DFT results

r²SCAN+rVV10 predicts that cubic SnS in #198 has a rigidity modulus of 8 GPa and an elastic modulus of 22 GPa. When SnS (Pnma) is measured, the shear modulus is 14.5 GPa (ultrasonic pulse echo) and the Young's modulus is 39.6 GPa (ultrasonic pulse echo). r²SCAN gives hexagonal MoTe in #176 a rigidity modulus of 9 GPa and an elastic modulus of 23 GPa. r²SCAN predicts that trigonal ScNb4C4N in #156 has a rigidity modulus of 166 GPa and an elastic modulus of 417 GPa. r²SCAN gives orthorhombic BaInP in #62 a rigidity modulus of 20 GPa and an elastic modulus of 49 GPa. r²SCAN gives T2-MgAl2C2 in P-3m1 a rigidity modulus of 101 GPa and an elastic modulus of 245 GPa. r²SCAN+rVV10 predicts that rhombohedral MgSn3Te4 in #160 has a rigidity modulus of 16 GPa and an elastic modulus of 43 GPa. r²SCAN gives hexagonal KTaS2 in #194 a rigidity modulus of 51 GPa and an elastic modulus of 128 GPa. GGA-PBEsol gives monoclinic Zr4C3 in #12 a rigidity modulus of 129 GPa and an elastic modulus of 313 GPa. r²SCAN+rVV10 gives BaGe2PN5 in P212121 a rigidity modulus of 77 GPa and an elastic modulus of 198 GPa. r²SCAN+U gives tetragonal La2NpO4S in #123 a rigidity modulus of 28 GPa and an elastic modulus of 78 GPa. r²SCAN predicts that cubic Y4As3Se in #221 has a rigidity modulus of 58 GPa and an elastic modulus of 141 GPa. r²SCAN+U gives monoclinic V3Si2O8 in #7 a rigidity modulus of 99 GPa and an elastic modulus of 252 GPa. r²SCAN gives orthorhombic BeSiS3 in #20 a rigidity modulus of 42 GPa and an elastic modulus of 102 GPa. r²SCAN predicts that triclinic CdMo3Se4 in #2 has a rigidity modulus of 30 GPa and an elastic modulus of 77 GPa. r²SCAN+rVV10 predicts that tetragonal InO in #139 has a rigidity modulus of 26 GPa and an elastic modulus of 70 GPa. r²SCAN+rVV10 gives monoclinic Ca2Sn2Te3Se in #11 a rigidity modulus of 29 GPa and an elastic modulus of 72 GPa. r²SCAN+U predicts that monoclinic Li3Cr(PO4)2 in #12 has a rigidity modulus of 63 GPa and an elastic modulus of 158 GPa. r²SCAN gives tetragonal Al28Si6P21 in #115 a rigidity modulus of 48 GPa and an elastic modulus of 122 GPa. r²SCAN+rVV10 gives Ti3Os3SiP2 in P-62m a rigidity modulus of 122 GPa and an elastic modulus of 317 GPa. r²SCAN+rVV10 gives Pb3Sb8S15 in C2/c a rigidity modulus of 14 GPa and an elastic modulus of 35 GPa. r²SCAN predicts that Gd2Mn2Ni5Cu3 in Cmcm has a rigidity modulus of 62 GPa and an elastic modulus of 161 GPa. r²SCAN gives rhombohedral Zr6TiN6H2 in #160 a rigidity modulus of 138 GPa and an elastic modulus of 345 GPa. r²SCAN gives hexagonal KAl11O17 in #194 a rigidity modulus of 86 GPa and an elastic modulus of 221 GPa. r²SCAN gives trigonal CaZr2N3 in #164 a rigidity modulus of 147 GPa and an elastic modulus of 355 GPa. r²SCAN predicts that HoScS3 in Pnma has a rigidity modulus of 39 GPa and an elastic modulus of 102 GPa. r²SCAN gives orthorhombic K2Pd2Ge in #71 a rigidity modulus of 17 GPa and an elastic modulus of 43 GPa. r²SCAN+U predicts that triclinic Al2TiV2O10 in #2 has a rigidity modulus of 63 GPa and an elastic modulus of 157 GPa. r²SCAN predicts that hexagonal Ta5CN4 in #187 has a rigidity modulus of 244 GPa and an elastic modulus of 592 GPa. r²SCAN gives monoclinic LiVS2 in #12 a rigidity modulus of 47 GPa and an elastic modulus of 115 GPa. r²SCAN+rVV10 predicts that monoclinic KMg2BiSe in #10 has a rigidity modulus of 18 GPa and an elastic modulus of 44 GPa. r²SCAN gives orthorhombic HfTiO4 in #29 a rigidity modulus of 76 GPa and an elastic modulus of 195 GPa. r²SCAN+rVV10 predicts that rhombohedral CaCdSe2 in #166 has a rigidity modulus of 30 GPa and an elastic modulus of 78 GPa.